Simulation summary

With optB88-vdW//rev-vdW-DF2, we obtain for the reaction H2O* → OH* + H* on Al/Rh-terminated RhAl(110) precovered with 3.0 AlCl per nm² (1.01 nm² cell) (remark: the same calculation in rev-vdW-DF2 missed its lab check on clean surfaces' barriers; the search may have missed a lower arrangement of the layer) an activation energy (Ea) relative to the adsorbed reactant state of 0.69 eV, a reverse activation barrier from the separately adsorbed products of 1.03 eV and an ETS(covered) − ETS(clean), both relative to the gas phase of -0.02 eV.
Calculations on the reaction Al(EtCp)Cl2* → Al(EtCp)Cl* + Cl* on Al-terminated NiAl(100) with rev-vdW-DF2 (remark: this method missed its lab check; an adsorbate's ring lies on the surface, and has nearly left its metal) yield an activation energy (Ea) relative to the adsorbed reactant state of 0.33 eV.
Calculations on the reaction Cu(hfac)(vtms)* → Cu(CF3C(O)CC(CF3)O)(vtms)* + H* on Cu(111) (hfac: hexafluoroacetylacetonate, vtms: vinyltrimethylsilane, SiC5H12) with r2SCAN+rVV10//rev-vdW-DF2 (remark: the same calculation in rev-vdW-DF2 missed its lab check) yield an activation energy (Ea) relative to the adsorbed reactant state of 2.02 eV and a saddle-point energy with respect to the gaseous reactant of 0.33 eV.
With rev-vdW-DF2, we obtain for CHCCHC_ad → 2 CHC_ad on Ir(100) (remark: this method missed its lab check) an activation energy (Ea) relative to the adsorbed reactant state of 1.36 eV.
Calculations on the reaction SiH3Cl* → SiH2Cl* + H* on Si-terminated tetragonal MoSi2(112) precovered with 9.7 CO per nm² (1.24 nm² cell) with RPBE//rev-vdW-DF2 (remark: the surface itself rearranges; the layer rearranges into a lower form than its reference; an adsorbed state may be short-lived; the layer has a lower arrangement that the search missed; counts from the reactant's rearranged layer; the top may be too high, as its layer is in a higher form than the reactant's; may include a further rebuilding of the surface; the reactant is unbound in this method, so this means little; the top lies below the separated reactants or products) yield an activation energy (Ea) relative to the adsorbed reactant state of 1.45 eV.
Calculations on the dissociation of adsorbed SiClI3 into adsorbed SiI3 and Cl on the Co/Si-terminated CoSi2(110) surface with RPBE//rev-vdW-DF2 (remark: a lower path, on which other bonds change too, may exist; the reactant is unbound in this method, so this means little) yield an activation energy (Ea) relative to the adsorbed reactant state of 0.48 eV.
With optB88-vdW//rev-vdW-DF2, we obtain for the reaction Rh(hfac)(CO)2* → Rh(CO)2* + hfac* on Rh(111) precovered with 4.5 C2H5 per nm² (1.57 nm² cell, hfac: hexafluoroacetylacetonate) (remark: the same calculation in rev-vdW-DF2 missed its lab check on clean surfaces' barriers) an activation energy (Ea) relative to the adsorbed reactant state of 2.06 eV, a saddle-point energy with respect to the gaseous reactant of -0.35 eV and an ETS(covered) − ETS(clean), both relative to the gas phase of 2.17 eV.
Calculations on the reaction Ti(CH3)Cp2* → Ti(CH3)(Cp)* + (Cp)* on Si/Ti-terminated Ti5Si3(0001) with optB88-vdW//rev-vdW-DF2 (remark: the same calculation in rev-vdW-DF2 missed its lab check; the program warned about an electronic state; an adsorbate's ring lies on the surface, and has nearly left its metal; an earlier saddle may be higher) yield an activation energy (Ea) relative to the adsorbed reactant state of 0.66 eV.
With r2SCAN+rVV10//rev-vdW-DF2, we obtain for Al(C2H5)3I* → Al(C2H5)3* + I* on the Al-terminated D0₂₃ ZrAl3(110) surface (remark: the same calculation in rev-vdW-DF2 missed its lab check; only an estimate, as no saddle converged) an activation energy (Ea) relative to the adsorbed reactant state of 0.72 eV.
With rev-vdW-DF2, we obtain for CH3I* → CH3* + I* on Si-terminated ZrSi2(021) (c < a < b) (remark: this method missed its lab check) an activation energy (Ea) relative to the adsorbed reactant state of 0.66 eV and a saddle-point energy with respect to the gaseous reactant of -0.08 eV.
Calculations on the dissociation of CH3CH2CH2CH2* into CH3CH2CH2CH* and H* on the Si-terminated HfSi(210) surface (lattice parameters b < c < a) with optB88-vdW//rev-vdW-DF2 (remark: the same calculation in rev-vdW-DF2 missed its lab check) yield an activation energy (Ea) relative to the adsorbed reactant state of 0.85 eV.
With r2SCAN+rVV10//rev-vdW-DF2, we obtain for the reaction SiH3Cl* → SiH3* + Cl* on Si-terminated MnP-type RhSi(011) (axes b < a < c) precovered with 4.4 PF3 per nm² (slab area 1.58 × 10⁻¹⁴ cm² per cell) (remark: the same calculation in rev-vdW-DF2 missed its lab check on clean surfaces' barriers; an adsorbed state may be short-lived) an activation energy (Ea) relative to the adsorbed reactant state of 1.33 eV.
With RPBE//rev-vdW-DF2, we obtain for the reaction SiH4* → SiH3* + H* on Si-terminated NbSi2(10-12) precovered with 5.2 I per nm² (1.53 nm² cell) (remark: the layer rearranges into a higher form than its reference, and a lower one may exist; the surface itself rearranges; the reactant is unbound in this method, so this means little) an activation energy (Ea) relative to the adsorbed reactant state of 0.23 eV.
With RPBE//rev-vdW-DF2, we obtain for the reaction SiCl4* → SiCl3* + Cl* on Si-terminated IrSi(011) (axes b < a < c) precovered with 7.6 Cl per nm² (slab area 1.57 × 10⁻¹⁴ cm² per cell) (remark: the barrier may be too high, as the path starts above the reactants' lowest state; the layer rearranges into a higher form than its reference, and a lower one may exist; the reactant is unbound in this method, so this means little) an activation energy (Ea) relative to the adsorbed reactant state of 3.95 eV.
Calculations on the reaction HCOOH* → HCO* + OH* on Mo(110) precovered with 2.3 acac per nm² (1.75 nm² cell, acac: acetylacetonate) with r2SCAN+rVV10//rev-vdW-DF2 (remark: the same calculation in rev-vdW-DF2 missed its lab check on clean surfaces' barriers; the layer has a lower arrangement that the search missed) yield an activation energy (Ea) relative to the adsorbed reactant state of 0.65 eV.
With RPBE//rev-vdW-DF2, we obtain for the formation of SiH2Cl* and H* from SiH3Cl* on the Co/Si-terminated CoSi(100) slab with CO preadsorbed at a surface density of 3.4 nm⁻² (slab area 1.17 × 10⁻¹⁴ cm² per cell) (remark: it may split as it lands) an activation energy (Ea) relative to the adsorbed reactant state of 0.35 eV.
Calculations on the reaction SiH3CH3* → CH3* + SiH3* on Si-terminated NiSi2(111) precovered with 5.2 CH3 per nm² (slab area 1.15 × 10⁻¹⁴ cm² per cell) with r2SCAN+rVV10//rev-vdW-DF2 (remark: the same calculation in rev-vdW-DF2 missed its lab check on clean surfaces' barriers) yield an activation energy (Ea) relative to the adsorbed reactant state of 1.83 eV, a reverse activation barrier from the separately adsorbed products of 2.40 eV and a saddle-point energy with respect to the gaseous reactant of 1.54 eV.
With rev-vdW-DF2, we obtain for the reaction Al(N(CH3)2)3* → Al(N(CH3)2)2* + N(CH3)2* on Al/Sc-terminated Al3Sc(111) precovered with 15.3 Al per nm² (slab area 2.03 × 10⁻¹⁴ cm² per cell) (remark: this method missed its lab check on clean surfaces' barriers; the surface itself rearranges; the layer rearranges into a higher form than its reference, and a lower one may exist) an activation energy (Ea) relative to the adsorbed reactant state of 0.84 eV, a saddle-point energy with respect to the gaseous reactant of -1.77 eV and an ETS(covered) − ETS(clean), both relative to the gas phase of -0.23 eV.
With rev-vdW-DF2, we obtain for *N2H4 → *NH2NH + *H on CH2CHCHCH2*-precovered Ru(0001), 2.0 CH2CHCHCH2* nm⁻² (slab area 1.02 × 10⁻¹⁴ cm² per cell) (remark: this method missed its lab check on clean surfaces' barriers) an activation energy (Ea) relative to the adsorbed reactant state of 0.80 eV, a reverse activation barrier from the separately adsorbed products of 1.58 eV and an ETS(covered) − ETS(clean), both relative to the gas phase of 0.47 eV.
Calculations on the reaction Al(CH3)2Cl* → Al(CH3)2* + Cl* on Al/Ir-terminated IrAl(110) precovered with 7.8 CH3 per nm² (1.02 nm² cell) with RPBE//rev-vdW-DF2 (remark: the surface itself rearranges; the layer rearranges into a higher form than its reference, and a lower one may exist; the reactant is unbound in this method, so this means little) yield an activation energy (Ea) relative to the adsorbed reactant state of 3.48 eV.
With r2SCAN+rVV10//rev-vdW-DF2, we obtain for the reaction AlH(acac)* → Al(acac)* + H* on Al-terminated Ni2Al3(10-11) (acac: acetylacetonate) (remark: the same calculation in rev-vdW-DF2 missed its lab check; an earlier saddle may be higher) an activation energy (Ea) relative to the adsorbed reactant state of 0.75 eV.
Calculations on the reaction Al(C2H5)(hfac)* → Al(C2H5)* + hfac* on Al/Cu-terminated θ-CuAl2(101) (hfac: hexafluoroacetylacetonate) with rev-vdW-DF2 (remark: this method missed its lab check; the surface itself rearranges) yield an activation energy (Ea) relative to the adsorbed reactant state of 1.36 eV.
With rev-vdW-DF2, we obtain for the elementary step SiIOH* + * → OH* + SiI* on Si-terminated Mo5Si3(110) (remark: this method missed its lab check; the barrier may be too low, as DFT didn't follow the whole path) an activation energy (Ea) relative to the adsorbed reactant state of 0.82 eV.
With RPBE//rev-vdW-DF2, we obtain for the reaction TaH3(cyclo[CCHCHCHCH])(Cp)* → TaH3(Cp)* + cyclo[CCHCHCHCH]* on N-terminated ε-TaN(10-11) (remark: an adsorbate's ring lies on the surface, and has nearly left its metal; the saddle has no imaginary mode on a rigid slab; the barrier may be too low, as DFT didn't follow the whole path) an activation energy (Ea) relative to the adsorbed reactant state of 0.80 eV.